* barium titanate (BaTiO<sub>3</sub>) (space group C222<sub>1</sub>), V<sub>O</sub> center, Wyckoff site 4b, x = 0, y = 0.52, z = 0.25, growth conditions minimizing the defect formation energy: r2SCAN with HSE06 band edges (remark: further charges may be stable) energy of defect formation with the Fermi level at the gap centre -3.34 eV